DFT results

Compound, Space group, System, Theory, Remark, Result
(101)-oriented α-cristobalite SiO2 with a single-silanol surface concentration of 4.9 × 10¹⁴ cm⁻², -, "surface O atom (bonded to H and Si, and to Hf of the adsorbate; level with the adsorbate-free surface's top heavy atom) beside the adsorbed product of the step Hf-O-H* + SiH3(NiPr2) → Hf-O-SiH3* + HNiPr2 (earlier: HfCl4 binds at O-H and loses Cl as HCl, then H2O replaces the grafted group's Cl with OH, releasing HCl (three times)), coverage 0.61 per nm²", r²SCAN on r²SCAN+rVV10 geometries, the product may have lower forms, Q_Bader of O (ground state) -1.48 e; q_Bader(O) with the core hole (hole charge included) -0.89 e
(-111)-oriented monoclinic HfO2 after surface hydroxylation (2.3 × 10¹⁴ terminal and 2.3 × 10¹⁴ bridging OH groups/cm²), -, "surface O atom (bonded to 3 Hf, and to Mo of the adsorbate; 1.3 Å below the adsorbate-free surface's top heavy atom) beside the adsorbed product of the step O-H* + Mo(NtBu)2(NMe2)2 → O-Mo(NtBu)2(NMe2)* + HNMe2, coverage 0.76 per nm²", r²SCAN on r²SCAN+rVV10 geometries, the product may have lower forms, Q_Bader of O (ground state) -1.34 e; q_Bader(O) with the core hole (hole charge included) -0.83 e
bixbyite In2O3, -, "oxygen divacancy, charge +2, atom: O with 4 In at 2.14 to 2.24 Å, 2.7 Å from the defect", DFT (r2SCAN), the vacancy's electrons may be shared out unevenly, QTAIM atomic charge of O in the ground state -1.27 e; shift in the QTAIM atomic charge of O from its value in the defect-free crystal 0.02 e
bare monoclinic-phase WO3 (001) substrate, -, surface O atom (bonded to 2 W; 1.8 Å below the surface's top heavy atom; one of 8 alike), r²SCAN on r²SCAN+rVV10 geometries, -, Q_Bader of O (ground state) -1.08 e; q_Bader(O) with the core hole (hole charge included) -0.70 e
TiN(111)/Hf0.5Zr0.5O2 (orthorhombic)/TiN(111) + 5.6 O/nm², -, O atom (bonded to 1 Hf at 2.04 Å and 3 Ti at 2.13 to 2.14 Å; 1.2 Å outside the electrode's outer plane that the polarization points towards) in a stack, DFT (r2SCAN), one small model of the interface; the oxide has a head-to-head domain wall, topological (Bader) charge of O in the ground state -1.39 e
clean (111) surface of iridium, -, "O atom (in Cl3MoO; bonded to Mo, and to Ir of the surface) of reacted MoOCl4 (split into Cl3MoO (on Ir) and Cl (on Ir)), coverage 0.98 per nm²", r²SCAN on r²SCAN+rVV10 geometries, other products may be lower, Q_Bader of O (ground state) -0.81 e; q_Bader(O) with the core hole (hole charge included) -0.62 e; gain in QTAIM electron population of the adsorbate due to the core hole (exaggerates the charge transfer) 0.91
amorphous Al2O3 with 7.2 OH groups/nm², -, "surface O atom (bonded to 3 Al; accepting an H bond from O; 2.9 Å below the adsorbate-free surface's top heavy atom) beside intact adsorbed TiBr4, coverage 0.90 per nm²", r²SCAN on r²SCAN+rVV10 geometries, "one small patch, and a learned potential made the glass; the surface is metastable, as it has a lower form; partly dissociated, with a bond stretched by over 18%; a bond of the surface opens", Q_Bader of O (ground state) -1.64 e; q_Bader(O) with the core hole (hole charge included) -0.94 e
pristine p(2×2)-reconstructed Si(100) with buckled dimers, -, "O atom (bonded to N) of intact adsorbed N2O, coverage 0.85 per nm²", r²SCAN on r²SCAN+rVV10 geometries, "at best metastable, as a reacted form is lower", Q_Bader of O (ground state) -0.49 e
beta-Ga2O3, C2/m, "missing O atom neighboring C replacing O, charge +2, on the O site with 4 Ga at 1.87 to 2.08 Å and the O site with 3 Ga at 1.84 to 1.94 Å", DFT (r2SCAN), -, Bader partial charge q on one oxygen atom lying 3.5 Å from the defect center -1.29 e; Bader partial charge q on one gallium atom lying 3.8 Å from the defect center 1.97 e; Bader partial charge q on one oxygen atom lying 4.0 Å from the defect center -1.28 e; Bader partial charge q on one oxygen atom lying 4.1 Å from the defect center -1.29 e
monoclinic GaInO4Zn, P2/m, "native O interstitial neighboring Hf replacing In, Ga and Zn ordered in rows, charge +1, on the In site with 6 O at 2.17 to 2.23 Å and the O site with 1 Ga at 1.94 Å and 3 In at 2.21 to 2.23 Å, atom: O with 1 O at 1.46 Å, 1 Ga at 1.98 Å and 1 Hf at 2.19 Å, part of the defect", DFT (r2SCAN), -, QTAIM atomic charge of O in the ground state -0.70 e
OH-terminated m-ZrO2(001) (7.5 bridging OH nm⁻²), -, "O atom (in ClMoO2; bonded to Mo) of the adsorbed product of the step O-H* + MoO2Cl2 → O-MoO2Cl* + HCl, coverage 0.93 per nm²", r²SCAN on r²SCAN+rVV10 geometries, the product may have lower forms, Q_Bader of O (ground state) -0.78 e; q_Bader(O) with the core hole (hole charge included) -0.51 e; gain in QTAIM electron population of the adsorbate due to the core hole (exaggerates the charge transfer) 0.42
clean (0001) surface of ruthenium, -, "O atom (in C13H17HfO; bonded to C and Hf, and to Ru of the surface) of reacted Hf(MeCp)2Me(OMe) (split into C13H17HfO (on Ru) and CH3 (on Ru)), coverage 0.63 per nm²", r²SCAN on r²SCAN+rVV10 geometries, other products may be lower, Q_Bader of O (ground state) -1.19 e; q_Bader(O) with the core hole (hole charge included) -0.74 e; gain in QTAIM electron population of the adsorbate due to the core hole (exaggerates the charge transfer) 0.61